Calculated properties

* BaGa3Cd [I4mm, no. 107]: HISS volume 23.9 Å³/atom
* PbWO5 [Cm, no. 8]: HSE06 computed smallest direct gap 2.464 eV
* Ca3Al2Te6 [R3, no. 146]: PBEsol volume 36.6 Å³/atom
* BaBi2O4 [C2/m, no. 12]: r²SCAN+D3(BJ) shortest distance from Ba to its first shell of neighbours 2.641 Å, longest distance from Ba to its first shell of neighbours 2.965 Å
* AlBAs2 [R3m], -3% uniaxial strain along [1-100]: r2SCAN lattice constant a 3.619 Å, lattice constant c 18.65 Å, density 4.338 g/cm³, mean distance to the nearest neighbour 2.166 Å, shortest distance from As to its first shell of neighbours 2.075 Å, longest distance from As to its first shell of neighbours 2.461 Å
* YPO2S [P3m1, no. 156]: TASK (remark: doubtful) hole mass (harmonic mean over directions) 1.096 m_e
* La2Cu [R-3m, no. 166]: PET-OMat-S (machine-learned potential) formation energy 0.07 eV/atom
* SrCaZn2Te2O10 [C2, no. 5]: EV93 mean electronic relative permittivity 3.584, long-wavelength refractive index (mean over directions) 1.893
* Cu2ZnBr4 [P-42m], at 3 GPa: HSE06 computed band gap 2.85 eV
* TiRu3 [Pm-3m, no. 221], lattice fixed to that of TiCo3: PBEsol density of states within about 0.2 eV of the Fermi level 0.800 states/eV per atom, mean Fermi velocity 5.982 10⁵ m/s
* Ti5MoAl2C4 [P3m1, no. 156]: r2SCAN volume 12.5 Å³/atom
* SrNiSiN [P4/nmm], on the lattice of SrNiGeN: r²SCAN+rVV10 (remark: doubtful) density of states within about 0.2 eV of the Fermi level 0.276 states/eV per atom
* MnCo2Al [Fm-3m, no. 225]: PBEsol volume 11.1 Å³/atom
* HfMoSi2C4 [P3m1], -2% biaxial strain in the (0001) plane: SOGGA11 energy relative to the unstrained cell 13.35 meV/atom, mean in-plane stress, positive in tension -8.678 GPa
* Bi2N [R-3m, no. 166]: rVV10 (remark: without LO-TO splitting) highest zone-center phonon frequency 117 cm-1
* ScGaAlN3 [Imm2, no. 44], ε = +1.5% along [010], all other strain components zero: PBEsol mean distance to the nearest neighbour 2.070 Å, shortest distance from N to its first shell of neighbours 2.032 Å, longest distance from N to its first shell of neighbours 2.206 Å
* Nb3AlC2 [P6_3/mmc, no. 194]: LDA density of states within about 0.4 eV of the Fermi level 0.285 states/eV per atom
* HfSnPtSe6 [R3, no. 146]: LDA hole mass (harmonic mean over directions) 0.496 m_e
* Ga3AlP2As2 [R3m], +2% biaxial strain in the (11-20) plane: r2SCAN strain normal to the (11-20) plane -0.954 %
* YBiS2Se [P2/m, no. 10]: rVV10 bulk modulus 36 GPa
* ordered Zr0.5Ti0.5Te2 [C2/m, no. 12], pressurized to 1 GPa: HSE06+D3(BJ) computed band gap 0.00 eV
* Ga2AlBP4 [P3m1, no. 156], +3% (10-10) biaxial strain: PET-MAD-S 1.6 (machine-learned potential) lowest optical phonon at the zone centre (negative if imaginary) 78.81 cm⁻¹
* ordered Sn0.25Ge1.75C [P3m1, no. 156], +1% uniaxial strain parallel to [11-20]: r2SCAN density of states within about 0.4 eV of the Fermi level 0.137 states/eV per atom, energy relative to the unstrained cell 0.814 meV/atom, uniaxial stress, positive in tension 1.724 GPa
* Ti2GeAsTe2 [P-4m2]: r²SCAN+rVV10 density of states within about 0.4 eV of the Fermi level 0.381 states/eV per atom
* RuCu [P4/nmm, no. 129]: TM (remark: doubtful: the cell isn't fully relaxed) volume 12.6 Å³/atom
* ZrSe2Br2 [C2/m, no. 12]: rVV10 (remark: without LO-TO splitting) highest zone-center phonon frequency 295 cm-1
* NaSr2O6I [R-3, no. 148]: PBEsol (remark: doubtful: the cell is unstable against strain in DFT) elastic constant C11 122.3 GPa, elastic constant C12 66.53 GPa, elastic constant C13 46.69 GPa, elastic constant C33 146.0 GPa, elastic constant C44 1.88 GPa
* MgCd2Hg2Se5 [I-4m2], -3.6% uniaxial strain along [110]: HSE06 lowest optical phonon at the zone centre (negative if imaginary) 21.56 cm⁻¹
* Rb2Pd3Se4 [Fmmm, no. 69]: r2SCAN computed smallest direct gap 1.167 eV
* Lu2Sc2S4Br3Cl [Fmm2, no. 42]: optB86b-vdW (remark: doubtful: it includes the strain energy of another functional's geometry) formation energy -2.16 eV/atom
* ScRu2P2 [I4/mmm, no. 139]: rSCAN formation energy -1.04 eV/atom
* TaMn [Pm-3m]: r2SCAN density of states within about 0.2 eV of the Fermi level 0.220 states/eV per atom, mean Fermi velocity 7.165 10⁵ m/s, shear modulus (Hill average) 128.3 GPa, Young's modulus (Hill average) 329.3 GPa, elastic constant C11 503.3 GPa, elastic constant C12 128.4 GPa